Calculated properties

Cr7Sn [Pm-3], on the lattice of Cr7Ge by HSE06 => calculated band gap 0.00 eV
rhombohedral GdTlS<sub>2</sub> [R-3m] by r2SCAN => calculated band gap 1.64 eV
spinel CdAl<sub>2</sub>O<sub>4</sub>, pressurized to 4 GPa by B1WC => calculated band gap 4.36 eV
orthorhombic SO<sub>2</sub>Cl<sub>2</sub> [Fdd2] by HSE06+D3(BJ) => calculated band gap 5.90 eV
Sc2Cu9Ga [P4/mmm], on the lattice of Sc2Co9Ga by HISS => calculated band gap 0.00 eV
CsCl-type CoSi [Pm-3m], (001)-plane biaxial strain: -3% by r2SCAN+SOC => calculated band gap 0.00 eV
triclinic C<sub>16</sub>H<sub>14</sub>IN<sub>3</sub>S<sub>2</sub> [P1], pressurized to 3 GPa by PBEsol+D3 => calculated band gap 2.33 eV
tetragonal HfNi<sub>2</sub>Si<sub>2</sub> [I4/mmm], under uniaxial strain of +1.5% in the [100] direction by HSE06 => calculated band gap 0.00 eV
LaZrAgN [Cmcm], -1% biaxial strain in the (100) plane by PBEsol => calculated band gap 0.00 eV
rhombohedral OsTlBr<sub>6</sub> [R-3m], under uniaxial strain of +1.5% in the [11-20] direction by HSE06 => calculated band gap 1.44 eV
YCoIn5 [P4/mmm], +2.4% uniaxial strain along [001] by PBEsol => calculated band gap 0.00 eV
tetragonal RuAu<sub>7</sub> [I4/mmm] by HSE12s => calculated band gap 0.00 eV
cubic NbRuCoGa [F-43m], cell parameters taken from NbRuCoAl by HSE06 => calculated band gap 0.00 eV
orthorhombic K<sub>2</sub>PdS<sub>2</sub> [Cmc2<sub>1</sub>] by RS-DDH => calculated band gap 2.60 eV
triclinic PdO<sub>2</sub>F<sub>2</sub> [P-1], pressurized to 2 GPa by HSE06+D3 => calculated band gap 2.31 eV
cubic CoPt<sub>7</sub> [Fm-3m], (001) plane strained biaxially by +2%, remaining dimensions unchanged by HISS => calculated band gap 0.00 eV